DFT results

A nearest-neighbor Ba_Hf–Ta_Hf pair in monoclinic HfO2 (charge -2, spin 1/2, about C1 symmetry, nucleus: Hf with 7 O at 2.04 to 2.23 Å, 3.38 Å from the atom with the most spin) was studied in PBEsol on HSE06 geometries, where its net spin within the atom's Voronoi cell equals 0.011 electrons.
Within DD-PBE0 on HSE06 geometries, Nb_Si in 4H-SiC in P63mc (4H polytype, charge 0, spin 1/2, on the quasi-cubic site of Si, about C1 symmetry, nucleus: Nb with 4 C at 2.02 to 2.12 Å, part of the defect and with the most spin) (remark: not fully relaxed) is found to have a net spin within the atom's Voronoi cell of 0.667 electrons.
Within PBEsol on HSE06 geometries, W_Hf in ordered Hf0.5Zr0.5O2 in Pc (polar orthorhombic phase, Hf and Zr in alternate (001) planes, charge -2, spin 1, about C1 symmetry, nucleus: Zr with 7 O at 2.04 to 2.27 Å, 3.42 Å from the atom with the most spin) (remark: this charge is never the stable one) is found to have a net spin within the atom's Voronoi cell of 0.016 electrons.
Within r2SCAN on HSE06 geometries, Au on Si's site next to In on Si's site in diamond cubic Si in Fd-3m (charge -1, spin 1/2, about Cs symmetry, nucleus: In with 3 Si at 2.53 to 2.54 Å and 1 Au at 2.74 Å, part of the defect, 3.84 Å from the atom with the most spin) is found to have a net spin within the atom's Voronoi cell of 0.007 electrons.
Within r2SCAN on HSE06 geometries, a nearest-neighbor N_O–Si_Zr pair in monoclinic ZrO2 in P21/c (charge 0, spin 1/2, on the O site with 4 Zr at a mean 2.21 Å, about C1 symmetry, nucleus: Si with 3 O at 1.65 to 1.70 Å and 1 N at 1.77 Å, part of the defect, 1.77 Å from the atom with the most spin) (remark: this charge is never the stable one) is found to have a net spin within the atom's Voronoi cell of -0.005 electrons.